Simulation summary

[r²SCAN+D3(BJ)-ATM] GaNb₂C MAX phase (space group P6₃/mmc), biaxial ε_∥ = +1.2%, (11-20) plane: cell volume per atom = 14.5 A^3/atom